Computed values

Compound & Space group & Method & Remark & Formation energy [eV/atom] \\
\hline
In$_{7}$Au$_{2}$Ba$_{3}$ & R-3m & SevenNet-0 (machine-learned potential) & - & -0.48 \\
BiMg$_{2}$Li$_{2}$As & P-4m2 & PBEsol & - & -0.56 \\
CaRu2As2 & I4/mmm & PET-OMat-S (machine-learned potential) & - & -0.62 \\
Zn$_{4}$Cd$_{2}$S$_{2}$Te$_{3}$Se & C2 & r²SCAN+SOC & doubtful: it includes the strain energy of another functional's geometry & -0.51 \\
Rh$_{2}$IrTi$_{3}$ & P4/mmm & r²SCAN+D3(BJ) & - & -0.86 \\
Bi3GaS3Te2Se & Pm & LAK & doubtful: it includes the strain energy of another functional's geometry & -0.35 \\
AlPt$_{2}$ScCa & I-4m2 & r2SCAN & - & -1.12 \\
Sr4Cu3AgZn2 & Cm & MACE-MPA-0 (machine-learned potential) & - & -0.16 \\